Computed values

| formula | space group | system | theory | remark | result |
|---|---|---|---|---|---|
| ScIn23Al8P32 | P-42m | - | r2SCANh | - | calculated band gap 2.3 eV |
| Ca4S3 | R-3m | - | vdW-DF3-opt2 | - | net moment 0.0 μB per atom |
| Li2SiOS2 | Cmc21 | - | hybrid DFT (HSE06) | - | volume 17 Å³ per atom |
| PbSb2O6-type SrSb2O6 | P-31m | (0001) surface | DFT (r2SCAN) | may be polar | surface energy 2.2 J/m² |
| BaCaGdBiO6 | P-1 | - | DFT (r2SCAN) | - | density 6.96 g/cm³; energy above competing phases 40 meV/atom; cohesive energy 5.34 eV/atom |
| Fe5Co2 | C2/m | - | DFT (r2SCAN) | - | net moment 2.4 μB per atom |
| SrAl2O4 | P21 | - | r2SCAN+rVV10 | - | shear modulus 49 GPa; Young's modulus 124 GPa |
| Nd3WO6(BO3) | P63 | - | DFT (r2SCAN) | - | density 7.05 g/cm³; energy above competing phases -24 meV/atom |
| Ti3GaC2 | P63/mmc | (20-21) surface | DFT-PBEsol | - | surface energy 2.4 J/m² |
| Cs6OBr4 | R-3c | (12-32) surface | r2SCAN+rVV10 | - | surface energy 0.2 J/m² |
| ScTi2Al5 | I4/mmm | interstitial C | DFT (r2SCAN) | - | binding energy of one added C atom 0.39 eV; volume that one added C atom takes up 5.9 Å³; change of the cell's net moment with one C atom added 1.71 μB |
| YSi3 | I4/mmm | nickel in an interstitial position (Ni_i) | DFT-PBEsol | - | binding energy of one added Ni atom 1.16 eV; volume that one added Ni atom takes up 6.8 Å³; change of the cell's net moment with one Ni atom added 0.00 μB |
| BaSb2O6 | P-31m | - | DFT (r2SCAN) | - | elongation of the equilibrium shape 1; flatness of the equilibrium shape 1.29; mean surface energy of the equilibrium shape 0.88 J/m²; formation energy of a 5 nm particle -1.961 eV per atom; sphericity of the equilibrium shape 0.92 |
| HfTi2C3 | P-3m1 | - | DFT (r2SCAN) | - | shear modulus 188 GPa; Young's modulus 453 GPa |
| orthorhombic Ni4Nb2O9 | Pbcn | - | DFT-PBEsol | - | bulk modulus 183 GPa |
| TbSbTe | P4/nmm | - | r2SCAN+rVV10 | - | volume 28 Å³ per atom |